First-principles data

compound	symmetry	functional	result
Eu3Pd2	R-3	r2SCAN meta-GGA	C15 -0.5 GPa
H1 O7 Rb1 Se2 Zn2	P-1	r2SCAN meta-GGA	C24 4.3 GPa; C25 -0.4 GPa; C26 2.8 GPa; C34 2.4 GPa; C35 -0.9 GPa; C36 2.4 GPa
Fe1 Ga3 Ni12	P4/mmm	r2SCAN meta-GGA	C11 283 GPa; C12 164 GPa; C13 167 GPa; C33 281 GPa; C44 138 GPa; C66 137 GPa
As1 F6 Rb1	R-3	r2SCAN meta-GGA	C15 -0.9 GPa
Ba5 In6 La1	Immm	r2SCAN meta-GGA	C11 55.1 GPa; C12 19.4 GPa; C13 9.6 GPa; C22 46.8 GPa; C23 21.3 GPa; C33 55.7 GPa
Ca8AgAl2	Immm	r2SCAN meta-GGA	C44 16.1 GPa; C55 25.6 GPa; C66 20.2 GPa
Tm2SiO5	P21/c	r2SCAN meta-GGA	C44 77.6 GPa; C55 27.0 GPa; C66 66.7 GPa; C15 -25.9 GPa; C25 -3.5 GPa; C35 -40.9 GPa
Al2 Ba1 O14 P4	P-1	r2SCAN meta-GGA	C44 62.0 GPa; C55 51.5 GPa; C66 60.5 GPa; C14 0.0 GPa; C15 8.9 GPa; C16 -1.6 GPa
Bi4 Ca12 N3 Se1	Im-3m	r2SCAN+rVV10	C11 110 GPa; C12 23.0 GPa; C44 36.4 GPa
ZrTaFe	Imma	r2SCAN meta-GGA	C11 256 GPa; C12 96.6 GPa; C13 96.0 GPa; C22 263 GPa; C23 124 GPa; C33 195 GPa
Al1 Fe2	Cmcm	r2SCAN meta-GGA	C11 158 GPa; C12 149 GPa; C13 135 GPa; C22 248 GPa; C23 52.9 GPa; C33 231 GPa
In1 Nb1 O8 Te2	Pca21	r2SCAN meta-GGA	C44 22.1 GPa; C55 36.3 GPa; C66 48.6 GPa
NaCaVO4	Cmcm	r2SCAN meta-GGA	C11 147 GPa; C12 29.3 GPa; C13 54.0 GPa; C22 146 GPa; C23 58.3 GPa; C33 145 GPa
barium bromapatite (Ba5(PO4)3Br)	-	r2SCAN meta-GGA	C11 96.2 GPa; C12 39.3 GPa; C13 48.8 GPa; C33 124 GPa; C44 33.4 GPa
C20H12Cd3N2O12	P-1	r2SCAN+rVV10	C11 72.8 GPa; C12 33.7 GPa; C13 46.4 GPa; C22 37.3 GPa; C23 38.1 GPa; C33 86.2 GPa
Ce2 Cl3 H2 I1	P3m1	r2SCAN+rVV10	C11 90.6 GPa; C12 24.8 GPa; C13 8.4 GPa; C33 25.8 GPa; C44 7.3 GPa; C14 -0.2 GPa
F1 O7 Sb3	Cmmm	r2SCAN meta-GGA	C11 389 GPa; C12 153 GPa; C13 40.6 GPa; C22 422 GPa; C23 12.8 GPa; C33 694 GPa
Cu1 La3 O2 S3	Pnma	r2SCAN meta-GGA	C11 176 GPa; C12 39.7 GPa; C13 56.2 GPa; C22 181 GPa; C23 63.4 GPa; C33 137 GPa
Mg1 O7 S2	P-1	r2SCAN meta-GGA	C11 91.4 GPa; C12 24.1 GPa; C13 23.7 GPa; C22 70.3 GPa; C23 33.8 GPa; C33 62.6 GPa
C1 Cl2 F2	Fdd2	r2SCAN+rVV10	C44 5.5 GPa; C55 3.8 GPa; C66 3.3 GPa
Fe8 Ga1 Zr3	P3m1	r2SCAN meta-GGA	C11 244 GPa; C12 88.5 GPa; C13 77.9 GPa; C33 258 GPa; C44 54.7 GPa; C14 4.0 GPa
Co1 Ir1 La1 O6	P312	r2SCAN+U	C11 240 GPa; C12 124 GPa; C13 104 GPa; C33 186 GPa; C44 54.2 GPa; C15 -22.8 GPa
Fe5Pt	Cmmm	r2SCAN meta-GGA	C44 124 GPa; C55 51.4 GPa; C66 117 GPa
Ag1 Pd1 Sr1 Zn1	R3m	r2SCAN meta-GGA	C11 107 GPa; C12 47.7 GPa; C13 31.2 GPa; C33 64.8 GPa; C44 17.7 GPa; C14 3.5 GPa
C5H12Br3Cu2N	P-1	r2SCAN+rVV10	C11 30.0 GPa; C12 13.1 GPa; C13 14.7 GPa; C22 24.9 GPa; C23 9.7 GPa; C33 18.0 GPa
Au5 Pd6 Sc1	Immm	r2SCAN meta-GGA	C11 206 GPa; C12 149 GPa; C13 127 GPa; C22 202 GPa; C23 153 GPa; C33 206 GPa
Al1 Fe2 Mn1	F-43m	r2SCAN meta-GGA	C11 189 GPa; C12 134 GPa; C44 122 GPa
Mg3 Sr1 Zn2	P6/mmm	r2SCAN meta-GGA	C11 62.8 GPa; C12 23.3 GPa; C13 29.6 GPa; C33 72.3 GPa; C44 32.2 GPa
Ni1 Y2	C2/m	r2SCAN meta-GGA	C46 -1.3 GPa
Ag1 N1 Sc2 Zr1	P4/mmm	r2SCAN meta-GGA	C11 220 GPa; C12 83.2 GPa; C13 67.8 GPa; C33 281 GPa; C44 76.8 GPa; C66 66.7 GPa
Ag1 Ba1 Nb1 S4	P21/m	r2SCAN+rVV10	C44 8.8 GPa; C55 21.5 GPa; C66 9.8 GPa; C15 -11.8 GPa; C25 -6.9 GPa; C35 12.4 GPa
Nb1 P2	C2/m	r2SCAN meta-GGA	C44 136 GPa; C55 108 GPa; C66 97.4 GPa; C15 -1.8 GPa; C25 12.6 GPa; C35 1.3 GPa